Computed values

r2SCAN meta-GGA run on Zn4Ti3Ge3O16 (space group R32, no. 155) finished: K_0 = 147 GPa
GGA-PBEsol run on TaNb2AuC2S (space group R3m) finished: K_0 = 206 GPa
r2SCAN meta-GGA run on ScHf3N (space group Pmn21) finished: K_0 = 120 GPa
r2SCAN meta-GGA run on PtGa (space group Pnma) finished: K_0 = 109 GPa
r2SCAN meta-GGA run on BaLaZr3Ru2SnSe (space group P4/nmm, no. 129) finished: K_0 = 76 GPa
r2SCAN meta-GGA run on W14O41(O2) (space group P-1) finished: K_0 = 141 GPa
r2SCAN meta-GGA run on Li4NiSn4O12 (space group P21, no. 4) finished: K_0 = 106 GPa
r2SCAN meta-GGA run on MnNiAl2 (space group R-3m, no. 166) finished: K_0 = 128 GPa
r²SCAN+rVV10 run on Pb2Ti3O8 (space group C2/m) finished: K_0 = 95 GPa
r2SCAN meta-GGA run on Ba9Sn11O30 (space group P1) finished: K_0 = 153 GPa
r²SCAN+rVV10 run on KGa3Cl8 (space group P2/c, no. 13) finished: K_0 = 16 GPa
r²SCAN+U run on Na2Ni3O7 (space group P63/m, no. 176) finished: K_0 = 99 GPa
r²SCAN+rVV10 run on LuSb3Se6 (space group P21/c, no. 14) finished: K_0 = 35 GPa
r2SCAN meta-GGA run on Ca2SnSe3 (space group C2/m, no. 12) finished: K_0 = 52 GPa
r2SCAN meta-GGA run on La4Mn3O12 (space group C2/m, no. 12) finished: K_0 = 149 GPa
r2SCAN meta-GGA run on AcCo2Si2 (space group Pnma, no. 62) finished: K_0 = 96 GPa
r2SCAN meta-GGA run on Pd3Au7 (space group P3, no. 143) finished: K_0 = 162 GPa
r2SCAN meta-GGA run on FeCo5 (space group Cmmm) finished: K_0 = 204 GPa
r2SCAN meta-GGA run on AlTaO4 (space group P42/n) finished: K_0 = 118 GPa
r2SCAN meta-GGA run on La2BiSb (space group P4/mmm) finished: K_0 = 53 GPa
r2SCAN meta-GGA run on half-Heusler MnRhSb finished: K_0 = 121 GPa
r2SCAN meta-GGA run on Zr2GeO6 (space group C2/c, no. 15) finished: K_0 = 205 GPa
r²SCAN+U run on orthorhombic perovskite CuSeO3 finished: K_0 = 62 GPa
r²SCAN+rVV10 run on LaReB4 (space group Pbam) finished: K_0 = 213 GPa
r2SCAN meta-GGA run on K3IrO5 (space group P1, no. 1) finished: K_0 = 31 GPa
r2SCAN meta-GGA run on Na3Bi(BO3)2 (space group P21/c, no. 14) finished: K_0 = 54 GPa
r2SCAN meta-GGA run on Mn2TiGe (space group Fm-3m) finished: K_0 = 95 GPa
r²SCAN+rVV10 run on Mg3CH3Br5 (space group P31m, no. 157) finished: K_0 = 24 GPa
r2SCAN meta-GGA run on CaTh(PO4)2 (space group I-4m2, no. 119) finished: K_0 = 135 GPa
r2SCAN meta-GGA run on W7Rh2Al (space group P4/mmm) finished: K_0 = 287 GPa
r2SCAN meta-GGA run on Ni3In2Sb (space group P3m1, no. 156) finished: K_0 = 119 GPa
r²SCAN+rVV10 run on AcAl3Te6 (space group P4/ncc, no. 130) finished: K_0 = 26 GPa